Computed values

Calculations on an O atom (neighbours Ga at 1.90 Å (which has 4 O), Zn at 1.95 Å (4 O), In at 2.18 Å (5 O), In at 2.36 Å (6 O); 2.63 Å from the defect) at an O vacancy (charge 0; the missing O was bonded to 1 In, 1 Ga and 2 Zn; nearest metals Ga at 1.5 Å, Zn at 1.5 Å, In at 2.2 Å, Zn at 2.5 Å and Zn at 3.6 Å) in amorphous InGaZnO4 cooled from the melt at 3 K/ps (1 eV broadening, energies calibrated against the measured ZnO peak) with r²SCAN with a full core hole (remark: not checked against measurements; a learned potential made the glass) yield a peak cross-section of the O K-edge absorption (1st of 2 peaks) of 0.98 Mb and a peak cross-section of the O K-edge absorption (2nd of 2 peaks) of 1.06 Mb.